Calculated properties

wurtzite Al₀.₇₅Sc₀.₂₅N with 4.17% Gd on the cation sublattice, unstressed, disorder represented by a single Al₃₄Sc₁₂Gd₂N₄₈ quasirandom cell by HSE06 (remark: this method missed its lab check; 4f levels left out) → calculated band gap (counting any defect levels) 4.64 eV
Hf₀.₅Zr₀.₅O₂ with the tetragonal P42/nmc structure, epitaxially strained to the (101) plane of the polar phase at -1% biaxial strain, in its own lowest-energy orientation, single Hf₁₆Zr₁₆O₆₄ SQS by HSE06 on r2SCAN+rVV10 geometries (remark: not checked against measurements) → calculated band gap 5.97 eV
polar orthorhombic (Pca21) HfO2 with Ca on 3.12% of the cation sites and compensating vacancies on 1.56% of the O sites, (111) film at -2% biaxial strain, one quasi-random Hf31CaO63 cell by r2SCAN (remark: not checked against measurements) → calculated band gap (counting any defect levels) 4.17 eV
(La, Ta)-codoped t-HfO₂ (P42/nmc) with dopants on 3.12% and 3.12% of cation sites, respectively, unstressed, disorder represented by a single Hf₃₀LaTaO₆₄ quasirandom cell by HSE06 (remark: not checked against measurements; the tetragonal cell is distorted, and is tetragonal only on average) → calculated band gap (counting any defect levels) 5.67 eV
TiO₂ in the rutile structure with Mg on 1 of the Ti sites and 1 O site left vacant in 8 formula units, lowest-energy configuration found, relaxed to zero stress, space group Cm by HSE06 on r2SCAN+rVV10 geometries (remark: not checked against measurements) → calculated band gap 3.78 eV
tetragonal (P42/nmc) ZrO2 with Nd on 6.25% of the cation sites and compensating vacancies on 1.56% of the O sites, clamped to the polar phase's (111) plane at 0% biaxial strain, in its own lowest orientation, one quasi-random Zr30Nd2O63 cell by r2SCAN (remark: not checked against measurements; the tetragonal cell is distorted, and is tetragonal only on average; 4f levels left out) → calculated band gap (counting any defect levels) 4.42 eV
bilayer α-In₂Se₃ with AbBcA BaCcB stacking (tetrahedral sides facing away from each other), biaxial strain of -2%, stacking sequence read from the bottom up, capital letters denote anions by rev-vdW-DF2 with spin-orbit coupling (remark: not checked against measurements; a layer's own planes slip at some shifts, so it may keep its form only by symmetry) → calculated band gap 0.45 eV
TiO₂ in the rutile structure with Pb on 1 of the Ti sites and 1 O site left vacant in 12 formula units, lowest in energy of the configurations tested, no applied stress, space group Pm by DD-PBE0 on r2SCAN+rVV10 geometries (remark: not checked against measurements; the rutile cell is partly reconstructed; the rutile cell can't hold a distortion that may lower it) → calculated band gap 3.20 eV
rock salt AlN with compensating vacancies on 2.08% of the cation sites and compensating vacancies on 2.08% of the N sites, unstrained Al₄₇N₄₇ supercell by PBEsol (remark: the same calculation in HSE06 missed its lab check) → calculated band gap (counting any defect levels) 1.22 eV
polar o-HfO₂ co-doped with cation-site Nb (6.25%) and anion-site N (3.12%), zero pressure, single Hf₃₀Nb₂O₆₂N₂ SQS realization, lowest switching path found with all atoms free to move independently, 32 f.u. by HSE06 on r2SCAN+rVV10 geometries → calculated band gap (at the transition state) 4.52 eV
wurtzite Al₀.₆₇Sc₀.₃₃N with 2.08% Y on the cation sublattice, unstressed, disorder represented by a single Al₃₁Sc₁₆YN₄₈ quasirandom cell by HSE06 (remark: this method missed its lab check) → calculated band gap (counting any defect levels) 4.58 eV
wurtzite GaN with 25% Sc on the cation sublattice, biaxially strained (+1%) (0001) film, single Ga₃₆Sc₁₂N₄₈ SQS, coherent polarization reversal through the layered hexagonal phase by HSE06 on r2SCAN+rVV10 geometries → calculated band gap (at the transition state) 3.09 eV
ZrO₂:Sc (Pca2₁, 6.25% cation-site substitution, 1.56% of O sites vacant for charge balance), (111) film, in-plane biaxial strain -3%, a single quasi-random Zr₃₀Sc₂O₆₃ configuration by HSE06 on r2SCAN+rVV10 geometries (remark: not checked against measurements) → calculated band gap (counting any defect levels) 4.87 eV
anatase polymorph of TiO₂ with substitution of 1 Ti by In and 1 O by F in every 8 formula units, lowest arrangement found, stress-free, space group Cmm2 by HSE06 on r2SCAN+rVV10 geometries (remark: not checked against measurements) → calculated band gap 3.65 eV
anatase TiO2 with 1 Sc for Ti and 1 F for O in 8 formula units, lowest arrangement found, stress-free, space group Cmm2 by r2SCAN+rVV10 (remark: not checked against measurements) → calculated band gap 2.53 eV
rhombohedral barium titanate (R3m, No. 160) by G0W0@PBEsol on r2SCAN+rVV10 geometries (remark: not checked against measurements) → calculated band gap 4.30 eV; vs lab value: BaTiO3 (tetragonal, P4mm): band gap = 3.3 eV